HSE06 on r²SCAN geometries run on amorphous Ga-Zn oxide (Ga:Zn = 1:2), O atom (bonded to 1 Ga and 3 Zn at 1.88 to 2.13 Å), defect-free, quenched sample 7 (remark: such values missed their lab check; a learned potential made the glass) finished: NQCC C_Q for ¹⁷O = 3.44 MHz
HSE06 on r²SCAN geometries run on amorphous In-Ga-Zn-O (In:Ga:Zn = 3:1:1), O atom (bonded to 2 In, 1 Ga and 1 Zn; 3.98 Å from the defect) at interstitial H (charge +1; as a hydroxyl; nearest metals Ga at 2.4 Å, In at 2.6 Å, Ga at 2.6 Å, In at 2.9 Å and In at 2.9 Å) (remark: such values missed their lab check; a learned potential made the glass) finished: NQCC C_Q for ¹⁷O = -2.19 MHz
LAK on r²SCAN geometries run on amorphous In-Ga-Zn-O (In:Ga:Zn = 2:1:3), O atom (bonded to 1 In and 3 Zn; 3.17 Å from the defect) at an O vacancy holding two H (charge 0; as two H on metals; the missing O was bonded to 3 In and 1 Zn; nearest metals In at 2.0 Å, In at 2.1 Å, Zn at 2.5 Å, In at 2.6 Å and Zn at 3.2 Å) (remark: such values missed their lab check; a learned potential made the glass) finished: NQCC C_Q for ¹⁷O = -2.54 MHz
HSE06 on r²SCAN geometries run on amorphous In-Ga-Zn oxide (In:Ga:Zn = 2:3:1), O atom (bonded to 1 In and 2 Ga; 2.54 Å from the defect) at interstitial H (charge -1; as a hydroxyl; nearest metals Ga at 2.5 Å, In at 2.7 Å, Ga at 2.9 Å, In at 2.9 Å and Ga at 3.1 Å) (remark: such values missed their lab check; a learned potential made the glass; metals trap two of the electrons, and in HSE06 such forms are almost never as stable as charge +1) finished: NQCC C_Q for ¹⁷O = 4.47 MHz
r2SCAN run on amorphous ternary oxide containing gallium and zinc in a mole ratio of 1 to 5, O atom (bonded to 4 Zn; 3.78 Å from the defect) at interstitial H (charge +1; as a hydroxyl; nearest metals Zn at 2.4 Å, Zn at 2.4 Å, Zn at 2.5 Å, Zn at 2.5 Å and Zn at 2.7 Å) (remark: such values missed their lab check; a learned potential made the glass; the sign means little, as η is near 1) finished: NQCC C_Q for ¹⁷O = 2.25 MHz, quadrupole asymmetry parameter η = 0.99
r2SCAN run on amorphous In-Ga-Zn-O (In:Ga:Zn = 10:1:1), O atom (bonded to 2 In and 1 Ga; 3.84 Å from the defect) at an O vacancy holding one H (charge -1; as H on metal; the missing O was bonded to 4 In; nearest metals In at 2.0 Å, In at 2.4 Å, Zn at 2.6 Å, In at 2.8 Å and In at 2.8 Å) (remark: such values missed their lab check; a learned potential made the glass; it may ionize in a larger cell; metals trap two of the electrons, and in HSE06 such forms are almost never as stable as charge +1; includes a lasting rearrangement of the glass) finished: NQCC C_Q for ¹⁷O = 5.20 MHz, quadrupole asymmetry parameter η = 0.44
LAK on r²SCAN geometries run on amorphous ternary oxide containing indium and zinc in a mole ratio of 5 to 1, O atom (bonded to 4 In; 2.39 Å from the defect) at an O vacancy with one H 2.3 Å away (charge -1; as H on metal; the missing O was bonded to 1 In and 2 Zn; the metals nearest to the vacant site are Zn at 1.5 Å, Zn at 1.6 Å, In at 1.8 Å, In at 3.0 Å and In at 3.7 Å) (remark: such values missed their lab check; a learned potential made the glass; it may ionize in a larger cell; metals trap two of the electrons, and in HSE06 such forms are almost never as stable as charge +1) finished: NQCC C_Q for ¹⁷O = 2.85 MHz
LAK on r²SCAN geometries run on amorphous In-Ga-Zn oxide (In:Ga:Zn = 2:1:1), O atom (bonded to 3 In and 1 Zn; 2.78 Å from the defect) at an O vacancy (charge +2; the missing O was bonded to 2 In, 1 Ga and 1 Zn; nearest metals In at 2.1 Å, Ga at 2.4 Å, In at 2.7 Å, Zn at 2.7 Å and In at 3.5 Å) (remark: such values missed their lab check; a learned potential made the glass; the sign means little, as η is near 1) finished: NQCC C_Q for ¹⁷O = 1.86 MHz
HSE06 on r²SCAN geometries run on amorphous In-Ga-Zn oxide (In:Ga:Zn = 1:3:6), O atom (bonded to 1 Ga and 2 Zn; 3.69 Å from the defect) at interstitial H (charge +1; as a hydroxyl; nearest metals Ga at 2.5 Å, Zn at 2.6 Å, In at 3.0 Å, Zn at 3.0 Å and Zn at 3.1 Å) (remark: such values missed their lab check; a learned potential made the glass) finished: NQCC C_Q for ¹⁷O = 3.57 MHz
LAK on r²SCAN geometries run on amorphous Ga-Zn oxide (Ga:Zn = 1:1), O atom (bonded to 2 Ga and 1 Zn; to 2 Ga and 2 Zn without the defect; 3.04 Å from the defect) at an O vacancy (charge +2; the missing O was bonded to 2 Ga and 1 Zn; nearest metals Zn at 2.5 Å, Ga at 2.9 Å, Ga at 2.9 Å, Zn at 2.9 Å and Ga at 3.1 Å) (remark: such values missed their lab check; a learned potential made the glass; includes a lasting rearrangement of the glass) finished: NQCC C_Q for ¹⁷O = 5.04 MHz
LAK on r²SCAN geometries run on amorphous In-Ga-Zn-O (In:Ga:Zn = 4:1:1), O atom (bonded to 1 In, 1 Ga and 1 Zn; 3.91 Å from the defect) at interstitial H (charge +1; as a hydroxyl; nearest metals Zn at 2.5 Å, In at 2.6 Å, In at 2.6 Å, In at 3.3 Å and Zn at 3.4 Å) (remark: such values missed their lab check; a learned potential made the glass) finished: NQCC C_Q for ¹⁷O = 4.25 MHz
r2SCAN run on amorphous In-Ga-Zn-O (In:Ga:Zn = 3:2:1), O atom (bonded to 3 In at 2.07 to 2.15 Å), non-defective cell, melt-quench realization 3 (remark: such values missed their lab check; a learned potential made the glass) finished: NQCC C_Q for ¹⁷O = 4.19 MHz, quadrupole asymmetry parameter η = 0.37
LAK on r²SCAN geometries run on amorphous In-Ga-Zn-O (In:Ga:Zn = 1:4:1), O atom (bonded to 3 Ga; 3.43 Å from the defect) at interstitial H (charge +1; as a hydroxyl; nearest metals Ga at 2.4 Å, Ga at 2.4 Å, Ga at 2.8 Å, Zn at 2.9 Å and Ga at 3.0 Å) (remark: such values missed their lab check; a learned potential made the glass) finished: NQCC C_Q for ¹⁷O = 2.58 MHz
r2SCAN run on amorphous In-Ga-Zn-O (In:Ga:Zn = 5:1:6), O atom (bonded to 2 In and 1 Zn; to 3 In and 1 Zn without the defect; 3.24 Å from the defect) at an O vacancy (charge 0; the missing O was bonded to 3 In; nearest metals In at 1.5 Å, In at 2.2 Å, In at 2.6 Å, In at 3.5 Å and Zn at 3.5 Å) (remark: such values missed their lab check; a learned potential made the glass; includes a lasting rearrangement of the glass) finished: NQCC C_Q for ¹⁷O = 1.97 MHz, quadrupole asymmetry parameter η = 0.39
LAK on r²SCAN geometries run on amorphous ternary oxide containing indium and zinc in a mole ratio of 1 to 2, O atom (bonded to 3 In and 1 Zn; to 3 In and 2 Zn without the defect; 3.27 Å from the defect) at interstitial H (charge -1; as H on metal; nearest metals Zn at 1.7 Å, In at 2.0 Å, Zn at 2.7 Å, In at 2.8 Å and Zn at 2.9 Å) (remark: such values missed their lab check; a learned potential made the glass; usually not the lowest form at this charge; includes a lasting rearrangement of the glass) finished: NQCC C_Q for ¹⁷O = 2.21 MHz
r2SCAN run on amorphous ternary oxide containing indium and gallium in a mole ratio of 2 to 1, O atom (bonded to 2 In and 1 Ga at 1.85 to 2.18 Å), non-defective cell, melt-quench realization 5 (remark: such values missed their lab check; a learned potential made the glass) finished: NQCC C_Q for ¹⁷O = 4.69 MHz, quadrupole asymmetry parameter η = 0.49